Calculated properties

compound & system & method & remark & result \\
\hline
adsorbed Al(N(CH$_{3}$)$_{2}$)3F on the Al–Ru-terminated (110) surface of RuAl & - & RPBE//rev-vdW-DF2 & the same calculation in rev-vdW-DF2 missed its lab check & ΔE$_{f}$ (vs. Al(s), CH$_{4}$(g), NH$_{3}$(g), HF(g), H$_{2}$(g)) 5.06 eV \\
CH$_{3}$CO adsorbed on Ni-terminated δ-Ni$_{2}$Si(100) (axes b < a < c) precovered with 15.3 Si per nm² & supercell area of 1.05 nm² & RPBE//rev-vdW-DF2 & the same calculation in rev-vdW-DF2 missed its lab check on clean surfaces; the surface itself rearranges & reaction energy to form it from the gases CH$_{4}$, H$_{2}$O and H$_{2}$ 2.42 eV; E$_{ads}$ − E$_{ads}$(clean surface), positive if weaker -0.04 eV \\
interstitial O atom in the vicinity of the a-Al$_{2}$O$_{3}$/a-InGaZnO$_{4}$ interface & amorphous Al$_{2}$O$_{3}$ layer, 5.0 Å away from interface 2, bonded to 1 oxygen when the charge is +2 and to 3 aluminum when it is -2, Fermi level at the top of the valence band of amorphous InGaZnO$_{4}$, with respect to O$_{2}$ molecules & HSE & one site in one model; not checked against measurements & formation energy, charge state 0 0.77 eV \\
interstitial oxygen in amorphous In$_{2}$O$_{3}$ & site where the defect resides as a peroxide in charge state 0, first O coordinated by In (2.16, 2.22 Å), second O by In (2.11, 2.33, 2.53 Å), Fermi level at the conduction band minimum, relative to ½O$_{2}$ & HSE & a learned potential made the glass; not checked against measurements, and a related check on crystals missed; a single hole may be bound too weakly; one site in one model & formation energy of the defect in the -1 charge state 0.46 eV \\
chlorine interstitial defect in amorphous In-Ga-Zn oxide of metal composition In:Ga:Zn = 3:2:1 & site where the -1 charge state is a chloride anion, Cl coordinated to three In atoms at 2.48, 2.60 and 2.77 Å, E$_{F}$ at the conduction band edge, with respect to 1/2 Cl$_{2}$ & HISS & a learned potential made the glass; not checked against measurements; one site in one model & formation energy of the defect in the -1 charge state -1.00 eV \\
CH$_{3}$CH* on Al-terminated D0₂₃ (tI16) ZrAl$_{3}$(110) & - & rev-vdW-DF2 & this method missed its lab check & formation energy relative to CH$_{4}$(g) and H$_{2}$(g) 1.11 eV \\
OH on Mo(321) with 2.7 preadsorbed CH$_{2}$CHCH$_{2}$ per nm² & supercell area of 1.11 nm² & optB88-vdW//rev-vdW-DF2 & the same calculation in rev-vdW-DF2 missed its lab check on clean surfaces & formation energy relative to H$_{2}$O(g) and H$_{2}$(g) -1.58 eV; E$_{ads}$ − E$_{ads}$(clean surface), positive if weaker 0.28 eV \\
oxygen vacancy (V_O) in amorphous aluminum tin zinc oxide with Al:Sn:Zn = 1:2:4 & mean over sites, E$_{F}$ = E$_{c}$, versus ½O$_{2}$ & r²SCAN & a learned potential made the glass; not checked against measurements & formation energy of the defect in the +2 charge state 3.61 eV; formation energy of the defect in the 0 charge state 3.48 eV \\
AlCp adsorbed on Al/Cu-terminated θ-CuAl2(101) & - & rev-vdW-DF2 & this method missed its lab check & formation energy (against AlCp(g)) -1.64 eV; formation energy relative to Al(s), CH$_{4}$(g) and H$_{2}$(g) 5.09 eV \\
C interstitial near the polar-face interfaces of SiO$_{2}$ on 4H-SiC, model 3 & 5.0 Å into the amorphous SiO2 from interface 2, the C face, (000-1), of 4H-SiC against SiO2, bonded to 1 O + 1 Si at charge +2, bonded to 1 O + 2 Si at charge -2, Fermi level at the VBM of 4H-SiC, against graphite & HSE & one site in one model; includes a wider rearrangement of the stack; the defect moves or rebonds away from this site; not checked against measurements & formation energy, charge state -2 12.29 eV \\
SiFI adsorbed on Si/Ti-terminated Ti5Si3(0001) & - & r²SCAN+rVV10//rev-vdW-DF2 & the same calculation in rev-vdW-DF2 missed its lab check; run without spin, with rev-vdW-DF2's change with spin added; the program warned about an electronic state & energy of formation from HF(g), SiH$_{4}$(g), HI(g) and H$_{2}$(g) -3.96 eV \\
CH$_{2}$* on Rh(111) at an EtCp precoverage of 1.9 nm⁻² & supercell area of 1.57 nm² & rev-vdW-DF2 & this method missed its lab check on clean surfaces & formation energy relative to CH$_{4}$(g) and H$_{2}$(g) 0.85 eV \\
interstitial O$_{2}$ molecule in amorphous In-Ga-Zn oxide (In:Ga:Zn = 5:1:3) & at a site beside a void where it rests at charge 0 as a triplet O2 molecule, with O bonded to Zn at 2.18 Å, Zn at 2.28 Å, and O bonded to In at 2.60 Å, Fermi level at the conduction band minimum, against O2 gas & HISS & a learned potential made the glass; not checked against measurements, and a related check on crystals missed; without dispersion; one site in one model & formation energy of the defect in the -1 charge state -0.06 eV; formation energy of the defect in the -2 charge state -0.63 eV \\
O-site F dopant in amorphous InGaZnO (In/Ga/Zn = 2/2/1) & O site, pre-defect bonds 1.98/1.99 Å to Zn and 2.13/2.33 Å to In, E$_{F}$ = E$_{C}$, vs. ½F$_{2}$ and ½O$_{2}$ & HISS & a learned potential made the glass; not checked against measurements; one site in one model; includes a lasting rearrangement of the glass & formation energy of the defect in the +1 charge state -0.24 eV \\
SiH$_{2}$Cl/IrSi(011) (b < a < c setting, Si-terminated) with 7.6 Si/nm² preadsorbed & supercell area of 1.57 nm² & RPBE//rev-vdW-DF2 & the same calculation in rev-vdW-DF2 missed its lab check on clean surfaces & reaction energy to form it from the gases SiH$_{4}$, HCl and H$_{2}$ -1.06 eV; E$_{ads}$ − E$_{ads}$(clean surface), positive if weaker 0.59 eV \\
SiH$_{2}$CH$_{3}$* on Ni/Si-terminated NiSi(111) with Si* preadsorbed at 2.6 nm⁻² & supercell area of 1.16 nm² & rev-vdW-DF2 & this method missed its lab check on clean surfaces & reaction energy to form it from the gases CH$_{4}$, SiH$_{4}$ and H$_{2}$ -0.48 eV; E$_{ads}$ − E$_{ads}$(clean surface), positive if weaker 0.25 eV \\
H adatom on Al/Co-terminated CoAl(110) with 6.6 Al(CH$_{3}$) per nm² preadsorbed & supercell area of 0.91 nm² & optB88-vdW//rev-vdW-DF2 & the same calculation in rev-vdW-DF2 missed its lab check on clean surfaces & energy of formation from H$_{2}$(g) -0.40 eV; E$_{ads}$ − E$_{ads}$(clean surface), positive if weaker 0.28 eV \\
atomic H on Si-terminated Mo$_{3}$Si(110) with 8.9 Si per nm² preadsorbed & supercell area of 1.35 nm² & rev-vdW-DF2 & this method missed its lab check on clean surfaces & energy of formation from H$_{2}$(g) -0.40 eV; E$_{ads}$ − E$_{ads}$(clean surface), positive if weaker -0.31 eV \\
Al(CH$_{3}$)_ad on the RhAl(110) facet terminated by both Al and Rh in the presence of 15.8 preadsorbed aluminum atoms per nm² & supercell area of 1.01 nm² & RPBE//rev-vdW-DF2 & the same calculation in rev-vdW-DF2 missed its lab check on clean surfaces; the surface itself rearranges & formation energy relative to Al(s), CH$_{4}$(g) and H$_{2}$(g) 0.65 eV; E$_{ads}$ − E$_{ads}$(clean surface), positive if weaker 1.29 eV \\
SiH3SiH2SiH2 adsorbed on Si-terminated NbSi2(10-12) precovered with 5.2 I per nm² & 1.53 nm² cell & RPBE//rev-vdW-DF2 & the same calculation in rev-vdW-DF2 missed its lab check on clean surfaces; the layer rearranges into a higher form than its reference, and a lower one may exist & formation energy relative to SiH$_{4}$(g) and H$_{2}$(g) 0.28 eV \\
near-interface O_i at the GaN(0001)/Al$_{2}$O$_{3}$ interface & 3.8 Å into the amorphous Al2O3 from interface 1, the Ga face, (0001), of GaN against Al2O3, bonded to 2 Al + 1 O at charge 0, bonded to 3 Al at charge -2, Fermi level at the VBM of GaN, against O2 molecules & HSE & one site in one model; not checked against measurements & formation energy, charge state 0 0.64 eV; formation energy, charge state -1 1.99 eV; formation energy, charge state -2 2.69 eV \\
SiHCl$_{2}$ adsorption on the Ru/Si-terminated CsCl-type RuSi(110) surface bearing 7.2 Cl per nm² & supercell area of 0.97 nm² & RPBE//rev-vdW-DF2 & the same calculation in rev-vdW-DF2 missed its lab check on clean surfaces; the layer rearranges into a higher form than its reference, and a lower one may exist; an adsorbed state may be short-lived & reaction energy to form it from the gases HCl, SiH$_{4}$ and H$_{2}$ -0.50 eV; E$_{ads}$ − E$_{ads}$(clean surface), positive if weaker 1.66 eV \\
interstitial H atom near the interface of an Al$_{2}$O$_{3}$ layer on Si(001) & 3.7 Å into the Si from interface 1, the upper (001) face of Si against Al2O3, bonded to 2 Si at charge +1, bonded to 1 Si at charge -1, Fermi level at the VBM of Si, against H2 molecules & HSE & one site in one model; its depth differs with its charge; not checked against measurements & formation energy, charge state +1 0.72 eV \\
O vacancy near the interface of a SiO$_{2}$ layer on the polar faces of Al$_{0.25}$Ga$_{0.75}$N & 1.4 Å into the amorphous SiO2 from interface 1, the metal face, (0001), of Al0.25Ga0.75N against SiO2, at a site bonded to 1 Ga + 2 Si, Fermi level at the VBM of Al0.25Ga0.75N, against O2 molecules & HSE & one site in one model; includes a wider rearrangement of the stack; not checked against measurements & formation energy, charge state -1 8.63 eV; formation energy, charge state -2 11.58 eV \\
CoCl on CoSi$_{2}$(111) with Si termination and an H precoverage of 10.8 per nm² & supercell area of 1.12 nm² & RPBE//rev-vdW-DF2 & the same calculation in rev-vdW-DF2 missed its lab check on clean surfaces & formation energy relative to Co(s), HCl(g) and H$_{2}$(g) -0.83 eV; E$_{ads}$ − E$_{ads}$(clean surface), positive if weaker 0.11 eV \\
TiO(CH$_{3}$CH(CH$_{3}$)O)2 on a TiN(100) surface with N and Ti atoms in its terminating layer & - & RPBE//rev-vdW-DF2 & the same calculation in rev-vdW-DF2 missed its lab check & formation energy ΔE$_{f}$ with respect to solid titanium and gaseous CH$_{4}$, H$_{2}$O and H$_{2}$ 1.34 eV \\
Ni(CO)$_{3}$_ad on the NiAl(110) facet terminated by both Al and Ni in the presence of 12.8 preadsorbed aluminum atoms per nm² & supercell area of 0.94 nm² & RPBE//rev-vdW-DF2 & the same calculation in rev-vdW-DF2 missed its lab check on clean surfaces; the surface itself rearranges & formation energy ΔE$_{f}$ with respect to solid nickel and gaseous CH$_{4}$, H$_{2}$O and H$_{2}$ 6.18 eV; E$_{ads}$ − E$_{ads}$(clean surface), positive if weaker 0.65 eV \\
C$_{2}$H$_{5}$ on Ru(0001) with 2.0 preadsorbed CH$_{2}$CHCHCH$_{2}$ per nm² & supercell area of 1.02 nm² & RPBE//rev-vdW-DF2 & the same calculation in rev-vdW-DF2 missed its lab check on clean surfaces & formation energy relative to CH$_{4}$(g) and H$_{2}$(g) 1.88 eV; E$_{ads}$ − E$_{ads}$(clean surface), positive if weaker 0.25 eV \\
interstitial O near the interface of Al2O3 on Ge(001) & 0.5 Å into the Ge from interface 2, the lower (001) face of Ge against Al2O3, bonded to 3 Ge at charge 0, bonded to 1 Al + 2 Ge at charge -2, Fermi level at the VBM of Ge, against O2 molecules & HISS & one site in one model; includes a wider rearrangement of the stack; the defect moves or rebonds away from this site; not converged with the cell's size; not checked against measurements & formation energy, charge state -1 -0.85 eV \\
oxygen vacancy (V_O) in amorphous indium gallium oxide with In:Ga = 1:2 & mean of 5 O sites each with 3 Ga nearest neighbours, E$_{F}$ = E$_{CBM}$, ½O$_{2}$ reference & HSE & a learned potential made the glass; not checked against measurements & formation energy of the defect in the +2 charge state 3.82 eV \\
Ti(CH$_{2}$)(CH$_{3}$)* on TiSi$_{2}$(131) (C54 phase, Si/Ti termination, cell with a < b < c) & - & RPBE//rev-vdW-DF2 & the same calculation in rev-vdW-DF2 missed its lab check & formation energy relative to Ti(s), CH$_{4}$(g) and H$_{2}$(g) 0.79 eV \\
CHCHCH on Si-terminated Mo$_{5}$Si$_{3}$(110) & - & r²SCAN+rVV10//rev-vdW-DF2 & the same calculation in rev-vdW-DF2 missed its lab check & formation energy relative to CH$_{4}$(g) and H$_{2}$(g) 3.23 eV \\